{"compound": "amorphous Ta3N5", "system": "reaction Ta-N + CH3OH → Ta-OCH3 + H-N of one molecule with one Ta-N bond, at one 1.98 Å bond picked for a low transition state, with the attacked Ta bonded to 5 N, and the leaving N to 3 Ta at angles of 95° and 159° to the bond", "method": "r2SCAN on r2SCAN+rVV10 geometries", "remark": "not checked against measurements; a learned potential made the glass; other bonds change too; the search is unsure in glasses with a metal", "initial-state energy (molecule next to the bond) referenced to the free gas and the bare glass [eV]": 1.12}
{"compound": "Nb2O5 in non-crystalline form", "system": "reaction Nb-O + H2 → Nb-H + H-O of one molecule with one Nb-O bond, attack at the Nb of one NbO6 unit, 2 Å bond taken as typical, leaving O shared by 2 Nb with a bridging angle of 163°", "method": "PBE0-D3(BJ) on r2SCAN+rVV10 geometries", "remark": "not checked against measurements; a learned potential made the glass; the search is unsure in glasses with a metal", "initial-state energy (molecule next to the bond) referenced to the free gas and the bare glass [eV]": 0.41}
{"compound": "InGaZnO4 in non-crystalline form", "system": "reaction Ga-O + CH3OH → Ga-OCH3 + H-O of one molecule with one Ga-O bond, one representative 1.86 Å bond, the attacked gallium having 5 O neighbours and the leaving O having 2 Ga, 1 In and 1 Zn neighbours at 91°, 100° and 158° from the bond", "method": "rev-vdW-DF2 on r2SCAN+rVV10 geometries", "remark": "not checked against measurements; a learned potential made the glass; other bonds change too; the search is unsure in glasses with a metal; includes a lasting rearrangement of the glass", "initial-state energy (molecule next to the bond) referenced to the free gas and the bare glass [eV]": 2.00}
{"compound": "organosilicate glass (SiCOH) with one methyl group to three Si (modelled as Si30C10O55H30)", "system": "reaction Si-O + HBr → Si-Br + H-O of one molecule with one Si-O bond, at one 1.61 Å bond picked as typical, with the attacked Si bonded to 4 O, and the leaving O to 2 Si at an angle of 138° to the bond", "method": "rev-vdW-DF2 on r2SCAN+rVV10 geometries", "remark": "not checked against measurements; the glass is a bond-switching model", "initial-state energy (molecule next to the bond) referenced to the free gas and the bare glass [eV]": -0.47}
{"compound": "As2Se3 in non-crystalline form", "system": "reaction As-Se + NH3 → As-NH2 + H-Se of one molecule with one As-Se bond, attack at the As of one AsSe3 unit, 2.5 Å bond taken as typical, leaving Se shared by 2 As with a bridging angle of 88°", "method": "r2SCAN on r2SCAN+rVV10 geometries", "remark": "not checked against measurements; a learned potential made the glass", "initial-state energy (molecule next to the bond) referenced to the free gas and the bare glass [eV]": 0.27}
{"compound": "La2Si2O7 in non-crystalline form", "system": "reaction Si-O + NH3 → Si-NH2 + H-O of one molecule with one Si-O bond, at one 1.63 Å bond between the attacked Si (bonded to 4 O) and the leaving O (bonded to 1 Si and 2 La, at 100° and 130° to the bond), selected for its low transition state", "method": "PBE0-D3(BJ) on r2SCAN+rVV10 geometries", "remark": "not checked against measurements; a learned potential made the glass; other bonds change too; the search is unsure in glasses with a metal; includes a lasting rearrangement of the glass", "initial-state energy (molecule next to the bond) referenced to the free gas and the bare glass [eV]": -0.46}
{"compound": "HfAl2O5 in non-crystalline form", "system": "reaction Al-O + H2 → Al-H + H-O of one molecule with one Al-O bond, at a 1.79 Å scissile bond chosen as representative, where the attacked aluminum has 4 O ligands and the leaving oxygen binds 1 Al and 2 Hf at 120° and 128° to the bond", "method": "PBE0-D3(BJ) on r2SCAN+rVV10 geometries", "remark": "not checked against measurements; a learned potential made the glass; the search is unsure in glasses with a metal", "initial-state energy (molecule next to the bond) referenced to the free gas and the bare glass [eV]": 0.17}
{"compound": "SiO2 (amorphous, Si:OH = 6:1, model formula Si36O75H6)", "system": "reaction Si-O + HBr → Si-Br + H-O of one molecule with one Si-O bond, attack at the Si of one SiO4 unit, 1.61 Å bond taken as typical, leaving O shared by 2 Si with a bridging angle of 156°", "method": "r2SCAN on r2SCAN+rVV10 geometries", "remark": "not checked against measurements; the glass is a bond-switching model", "initial-state energy (molecule next to the bond) referenced to the free gas and the bare glass [eV]": 0.25}